At the GGA-PBEsol level, a neutral Ga-on-Al antisite in Ru3GaAl2 (Cmmm) (24-atom cell, from the pure elements) shows a formation energy of 0.63 eV. According to GGA-PBEsol, V<sub>Sn</sub><sup>0</sup> (next to 6 S) in a sheet of Sn<sub>3</sub>TaS<sub>6</sub>Se<sub>2</sub> (36-atom supercell, referenced to the pure elements) has a formation energy of 3.42 eV. According to GGA-PBEsol, V<sub>As</sub><sup>0</sup> in Y<sub>3</sub>AsTe<sub>2</sub> (#164) (54-atom supercell, referenced to the pure elements) has a formation energy of 3.93 eV. According to PBEsol+D3(BJ), a neutral Ag-on-Mg antisite in MgAg2SiS4 (I-42m) (32-atom cell, from the pure elements) (remark: doubtful: it includes the strain energy of another functional's geometry) has a formation energy of 3.08 eV. According to optB88-vdW, V<sub>In</sub><sup>0</sup> (site 1 of 2) in ordered Sc<sub>0.2</sub>In<sub>0.4</sub>Al<sub>0.4</sub>N (#8) (30-atom supercell, referenced to the pure elements) (remark: doubtful: it includes the strain energy of another functional's geometry) has a formation energy of 3.23 eV. At the GGA-PBEsol level, a neutral W vacancy in ScW2Fe9 (R-3m) (36-atom cell, from the pure elements) shows a formation energy of 3.41 eV. At the GGA-PBEsol level, V<sub>La</sub><sup>0</sup> in Sn<sub>9</sub>La<sub>2</sub>Mg (#123) (24-atom supercell, referenced to the pure elements) shows a formation energy of 2.86 eV. According to GGA-PBEsol, a neutral Nb-on-Pd antisite (site 2 of 4) in Hf2NbPd9 (P4/mmm) (24-atom cell, from the pure elements) has a formation energy of 1.94 eV. According to HSE, V<sub>As</sub><sup>0</sup> in Cs<sub>2</sub>Cd<sub>2</sub>AsBi (#99) (24-atom supercell, referenced to the pure elements) (remark: doubtful: it includes the strain energy of another functional's geometry) has a formation energy of 2.31 eV. At the TM level, V<sub>Fe</sub><sup>0</sup> in FeBaSi<sub>3</sub> (#107) (25-atom supercell, referenced to the pure elements) (remark: doubtful: it includes the strain energy of another functional's geometry) shows a formation energy of -0.27 eV. According to PET-OMat-S (machine-learned potential), V<sub>Zr</sub><sup>0</sup> in Zr<sub>2</sub>Y<sub>3</sub>N<sub>4</sub> (#164) (36-atom supercell, referenced to the pure elements) has a formation energy of 4.59 eV. At the HSE level, V<sub>Co</sub><sup>0</sup> in Co<sub>2</sub>NiTe<sub>4</sub> (#141) (28-atom supercell, referenced to the pure elements) (remark: doubtful: it includes the strain energy of another functional's geometry) shows a formation energy of 1.68 eV. According to SevenNet-l3i5 (machine-learned potential), a neutral Ru vacancy in Mg2RuH6 (Fm-3m) (72-atom cell, from the pure elements) (remark: doubtful) has a formation energy of 3.86 eV. At the SevenNet-0 (machine-learned potential) level, V<sub>Al</sub><sup>0</sup> (site 2 of 2) in Al<sub>2</sub>GaIn<sub>4</sub>As<sub>7</sub> (#160) (42-atom supercell, referenced to the pure elements) shows a formation energy of 2.40 eV. According to HSE, a neutral As vacancy (site 2 of 4) in In6NPAs4 (C2) (36-atom cell, from the pure elements) (remark: doubtful: it includes the strain energy of another functional's geometry) has a formation energy of 2.76 eV. At the GGA-PBEsol level, V<sub>P</sub><sup>0</sup> (site 6 of 7) in ordered Ga<sub>0.875</sub>Al<sub>0.125</sub>P<sub>0.875</sub>As<sub>0.125</sub> (#8) (32-atom supercell, referenced to the pure elements) shows a formation energy of 3.17 eV. According to N12, B<sub>i</sub><sup>0</sup> in Pd<sub>3</sub>ZrSc<sub>2</sub> (#123) (24-atom supercell, referenced to the pure elements) (remark: doubtful: it includes the strain energy of another functional's geometry) has a formation energy of -0.81 eV. At the GGA-PBEsol level, Hf<sub>Al</sub><sup>0</sup> (next to 3 Al, 1 Hf and 12 Mn) in Al<sub>3</sub>Mn<sub>8</sub>Hf (#156) (36-atom supercell, referenced to the pure elements) shows a formation energy of -0.42 eV. According to PBEsol+D3(BJ), V<sub>Sb</sub><sup>0</sup> in ordered KPbAs<sub>0.5</sub>Sb<sub>0.5</sub> (#156) (24-atom supercell, referenced to the pure elements) (remark: doubtful: it includes the strain energy of another functional's geometry) has a formation energy of 1.70 eV. According to r²SCAN, a neutral Rh interstitial in La6RhZn2 (P-62m) (27-atom cell, from the pure elements) has a formation energy of -1.45 eV. According to GGA-PBEsol, Pd<sub>i</sub><sup>0</sup> in Pd<sub>9</sub>Ca<sub>2</sub>Sb<sub>4</sub> (#164) (45-atom supercell, referenced to the pure elements) has a formation energy of -0.46 eV. According to vdW-DF3-opt2, V<sub>Te</sub><sup>0</sup> (site 4 of 5) in ordered Mg<sub>0.2</sub>Hg<sub>0.6</sub>Zn<sub>0.2</sub>Te (#8) (30-atom supercell, referenced to the pure elements) (remark: doubtful: it includes the strain energy of another functional's geometry) has a formation energy of 3.17 eV. At the r²SCAN level, Zr<sub>Cr</sub><sup>0</sup> in CrTi<sub>3</sub>ZrC<sub>5</sub> (#160) (40-atom supercell, referenced to the pure elements) shows a formation energy of -2.53 eV. At the GGA-PBEsol level, Co<sub>Si</sub><sup>0</sup> in Ni<sub>3</sub>CoSi<sub>8</sub> (#69) (24-atom supercell, referenced to the pure elements) shows a formation energy of 0.84 eV.